Calculated properties

PBEsol predicts that the band of the antisymmetric C-H stretch of CH3 bonded to Si (6 modes per cell) at the reacting site after the step O-H* + SiMe3(NMe2) → O-SiMe3* + HNMe2 on Si(100)-2×1 saturated with one OH and one H per dimer (OH groups aligned on one side of the row) (supercell cross-section 1.2 nm²) (remark: not checked against measurements; the product may have lower forms; rough, from few k-points) has an infrared intensity per cell, sum of the two in-plane polarizations of 22 km/mol.
PBEsol gives the band of the Si-O stretch of OH bonded to Si (mixed with the bend of OH bonded to Si; motion of the slab's own bonds; 5 modes per cell) at the reacting site before the step O-H* + HfCl4 → O-HfCl3* + HCl on alpha-cristobalite SiO<sub>2</sub> (101) surface carrying 4.9 × 10¹⁴ single silanols/cm² (supercell cross-section 1.6 nm²) (remark: not checked against measurements) an IR band intensity per simulation cell (electric field along the surface normal) of 270 km/mol.
PBEsol predicts that the band of the bend of OH bonded to two Al and Hf (the 3rd highest in wavenumber of 3 such; one mode per cell) at the reacting site after the step O-H* + O-HfCl3* → (O)2HfCl2* + HCl (earlier: HfCl4 binds at O-H and loses Cl as HCl) on hydroxylated α-Al2O3(0001), with 15.3 bridging OH per nm² (1.4 nm² cell) (remark: not checked against measurements; the product may have lower forms; rough, from few k-points) has an infrared intensity per cell, sum of the two in-plane polarizations of 4.0 km/mol.
rev-vdW-DF2 predicts that the band of the C-H stretch of CH3 bonded to N (the highest in wavenumber of 3 such; one mode per cell) at the reacting site after the step N-H* + HfCp(NMe2)3 → N-Hf(C5H5)(NMe2)2* + HNMe2 on (0001)-oriented β-Si<sub>3</sub>N<sub>4</sub> with 6.0 NH<sub>2</sub> and 6.0 NH surface species per nm² (supercell cross-section 1.5 nm²) (remark: not checked against measurements; the product may have lower forms) has an IR band intensity per simulation cell (electric field along the surface normal) of 2.3 km/mol.